DFT results

| Crystal | Symmetry | System | Theory | Remark | Result | experimental value |
|---|---|---|---|---|---|---|
| Ge2COS | Cc, no. 9 | +0.75% equibiaxial strain in (001) | PBE0@PBE | - | theoretical bandgap energy 3.12 eV | - |
| NiAg2Cu4 | I4mm, no. 107 | -4.5% equibiaxial strain in (001), other strain components zero | optB88-vdW | - | theoretical bandgap energy 0.00 eV | - |
| PbTi2HfO6 | P4/mmm, no. 123 | - | SevenNet-0 (machine-learned potential) | without LO-TO splitting | ω_max(Γ) 761 1/cm | - |
| ordered CsGeBr1.5I1.5 | Pmmm, no. 47 | at 1.5 GPa | MACE-MPA-0 (machine-learned potential) | - | volume per atom 37.4 Å^3/atom | - |
| Sr2HfPbO6 | P4/m, no. 83 | - | MACE-MPA-0+D3(BJ) (machine-learned potential) | - | compression modulus 139 GPa | - |
| cubic AlP | - | uniaxial [001] strain of +3%, laterally clamped | GW (G₀W₀@PBE) | - | theoretical bandgap energy 2.31 eV | unstrained AlP (zincblende, F-43m): band gap 2.45 eV (298 K, indirect) |
| Al4PAs2Sb | Pmm2 | +2.4% uniaxial strain along [100], other dimensions held | DFT-PBE | - | energy difference ΔE with respect to the unstrained lattice 5.096 meV per atom; uniaxial stress (tension positive) 2.772 GPa | - |
| ordered Mg0.5Cd0.5Cl2 | - | 2D sheet, uniaxial ΔL/L0 = +1% along the in-plane direction orthogonal to a shortest lattice vector | DFT-PBEsol | - | theoretical direct gap Eg,dir 4.336 eV | - |
| ordered Sn0.5Ge0.5Se | Pmc21, no. 26 | +1% equibiaxial strain in (001) | DFT-PBE | - | hole effective mass mh* harmonically averaged over directions 0.398 m_0 | - |
| WS2 | P63/mmc, no. 194 | at 1 GPa | GFN1-xTB (tight binding) | - | theoretical bandgap energy 1.78 eV | WS2 (P63/mmc) at ambient pressure: band gap 1.35 eV (indirect) |
| In3PAs2 | Imm2, no. 44 | - | DFT-r2SCAN | doubtful: it includes the strain energy of another functional's geometry | ΔHf -0.39 eV/atom | - |
| ordered La2S1.5Te1.5 | R3m, no. 160 | - | PBE+D3(BJ) | - | ΔHf -1.75 eV/atom | - |
| ordered Sn0.5Si0.5C | P3m1, no. 156 | P3m1 chemical order, 25% hetero-pairs | HSE06@PBE | - | theoretical bandgap energy 2.08 eV | - |
| β′-CuZn | - | - | rVV10 | - | theoretical bandgap energy 0.00 eV | band gap 0 eV (metallic, no gap) |
| Hg2CdSeTe2 | I-4m2, no. 119 | - | Stillinger-Weber (force field) | - | compression modulus 45 GPa | - |
| W3MoO12 | P4 | +1% uniaxial strain along [001] | SevenNet-0 (machine-learned potential) | - | energy difference ΔE with respect to the unstrained lattice 0.731 meV per atom; uniaxial stress (tension positive) 1.573 GPa | - |
| Heusler Ni2MnSn | Fm-3m | - | WC | - | DOS near EF (about ±0.2 eV) 0.622 states/eV per atom; mean Fermi speed 4.545 10⁵ m/s; spin polarization near EF -25.71 %; maximum local spin moment 3.639 Bohr magnetons | - |
| Ni6Si2Ge | P-6, no. 174 | at 15 GPa | DFT-PBEsol | - | ρ_calc 8.631 g/cm³; average nearest-neighbor distance ⟨dNN⟩ 2.298 Å; shortest Ni–neighbor distance in the first coordination shell 2.258 Å; relative change in volume ΔV/V0 -6.554 % | - |
| Sb2Se2Te | R-3m | +2% biaxial strain in the (0001) plane | PBE+D3(BJ) | - | lowest optical-branch frequency at the BZ center (negative for an imaginary mode) 57.43 1/cm | - |
| B2 RuAl | Pm-3m, no. 221 | - | DFT-PBE | - | DOS near EF (about ±0.2 eV) 0.812 states/eV per atom; mean Fermi speed 5.455 10⁵ m/s | - |
| HgCd2S2Se | P3m1, no. 156 | - | MACE-MPA-0 (machine-learned potential) | - | lowest optical-branch frequency at the BZ center (negative for an imaginary mode) 25.13 1/cm | - |
| ordered AlIn0.5Ga0.5O3 | R3, no. 146 | cell parameters taken from Sc2InGaO6 | DFT-PBEsol | - | static εr 23.3 | - |
| LiFe2IO6 | P-31m, no. 162 | - | PBE+U | - | lattice parameter a 5.072 Å; c-axis length 4.979 Å | - |
| KLuS2 | R-3m, no. 166 | at 1 GPa | DFT-PBE | - | hole effective mass mh* harmonically averaged over directions 0.504 m_0 | - |
| ordered PbZr0.5Ti0.5O3 | Pmm2, no. 25 | - | DFT-HSE06 | doubtful: the cell's symmetry or starting geometry may have kept it from a lower structure | theoretical direct gap Eg,dir 3.619 eV | - |
| InGaS2 | P4/mmm | - | SCAN | doubtful | mean Fermi speed 8.424 10⁵ m/s | - |
| ordered PdGe0.5Si0.5 | P21/m, no. 11 | +1.2% equibiaxial strain in (001) | PET-OMat-S (machine-learned potential) | - | energy difference ΔE with respect to the unstrained lattice 2.445 meV per atom; mean in-plane normal stress in the tension-positive convention 2.011 GPa | - |
| Ca3AsSb | Pm-3m, no. 221 | uniaxial [110] strain of +2.4%, laterally clamped | DFT-PBEsol | - | average nearest-neighbor distance ⟨dNN⟩ 2.950 Å; shortest Sb–neighbor distance in the first coordination shell 3.835 Å; longest Sb bond length in the first coordination shell 3.927 Å | - |
| B2PN | P-4m2 | -2.4% biaxial strain in the (001) plane, other dimensions held | PET-OMat-S (machine-learned potential) | - | lowest optical-branch frequency at the BZ center (negative for an imaginary mode) 391.0 1/cm | - |
| CoRuNi2Ge4 | Pm | - | PET-OMat-S (machine-learned potential) | without LO-TO splitting | ω_max(Γ) 279 1/cm | - |
| Pt2GeSi | Pmc21 | +1.5% uniaxial strain along [010] | DFT-PBEsol | - | DOS near EF (about ±0.4 eV) 0.268 states/eV per atom; energy difference ΔE with respect to the unstrained lattice 1.705 meV per atom; uniaxial stress (tension positive) 2.390 GPa | - |
| pyrochlore La2Ti2O7 | Fd-3m, no. 227 | +2% equibiaxial strain in (001) | DFT-r2SCAN | - | energy difference ΔE with respect to the unstrained lattice 9.951 meV per atom; mean in-plane normal stress in the tension-positive convention 6.053 GPa | - |